Calculated properties

formula  space group  system  theory  remark  result
a-SiO<sub>2</sub> (4.1 OH/nm²)  -  reaction [C4H12NSi]* + Mo(cht)(CO)3 → [C4H12NSi]Mo(cht)(CO)2* + CO (Mo(cht)(CO)3 = tricarbonyl(cycloheptatriene)molybdenum) at a full inhibitor layer of bis(dimethylamino)dimethylsilane (bound by SiMe2(NMe2)2 + H* → SiC4H12N* + C2H7N; 2.1 per nm²), less one molecule per cell,, 1.45 nm² supercell, gas pressure 10 Pa  transition-state theory on rev-vdW-DF2//r2SCAN+rVV10  not checked against measurements; a lower path may exist; from a constrained structure, not a true saddle; one patch of a glass that a learned potential made; the constraint may raise the top; the reference layer relaxed to a lower form; the slab has a lower form; with estimated vibrations  log10 k<sub>fwd</sub> (k<sub>fwd</sub> in s⁻¹, adsorbed reactant) at 250 °C -6.5
gas-phase DEA channel CH<sub>2</sub>FCHF + e⁻ → CH<sub>2</sub>F⁻ + CHF  -  parent molecule: 1,2-difluoroethyl radical  PBE0-D3(BJ)//ωB97X-D3(BJ)  not checked against measurements  thermochemical onset at 0 K 4.00 eV
H atom loss from gaseous SnH<sub>2</sub>F<sub>2</sub> to form SnHF<sub>2</sub>  -  -  PBE0-D3(BJ)//ωB97X-D3(BJ)  not checked against measurements  bond dissociation energy (BDE) at 0 K 2.96 eV
Cu self-diffusion along the coherent interface of Cu(111) with two sheets of h-BN  -  domain-matched at 1:1 surface unit cells, 0° twist, BN carrying strains of 0.7% and 0.7%  r2SCAN+rVV10  the same calculation in r2SCAN missed its lab check; an idealized interface  vacancy formation energy of Cu 0.97 eV; E^f<sub>SIA</sub> (Cu) 1.28 eV
Rh8Zn5B4  Cmmm  r2SCAN structure, axes c < a < b  HSE06 + Boltzmann transport with a constant mean free path  not checked against measurements  orbital magnetoresistance with the field perpendicular to the current (three-axis average, field × mean free path = 100 T nm) 3.1 %; orbital magnetoresistance with the field perpendicular to the current (three-axis average, field × mean free path = 1000 T nm) 71 %; orbital magnetoresistance with field parallel to current (average of three axes, B times mean free path = 100 T nm) 1.8 %; orbital magnetoresistance with field parallel to current (average of three axes, B times mean free path = 1000 T nm) 31 %
the gas-phase dissociation FeCpMe(CO)⁻ → FeCp(CO)⁻ + CH3  -  -  ωB97M-V//ωB97X-D3(BJ)  not checked against measurements; spin-contaminated  energy change on dissociation at 0 K 2.29 eV
gaseous BCl(NMe2)  -  name: chloro(dimethylamido)boron  r2SCAN-D4//ωB97X-D3(BJ)  not checked against measurements  IP_vert 7.99 eV; first adiabatic ionization energy 6.55 eV; vertical electron affinity EA_v -0.09 eV; adiabatic electron affinity (AEA) 0.34 eV; anion VDE 0.88 eV
(0001) face of β-Si<sub>3</sub>N<sub>4</sub> with 6.0 × 10¹⁴ OH/cm² and 6.0 × 10¹⁴ NH/cm²  -  recoil ejection of OH from the surface, kick along the outward normal to the group OH as a whole, which has 1 O-Si bond to the surface and whose O is outermost, 1.50 nm² cell at 0 K  r2SCAN+rVV10 on r2SCAN geometries  not checked against measurements  rigid separation energy of neutral OH from the surface (no atoms relaxed) 6.02 eV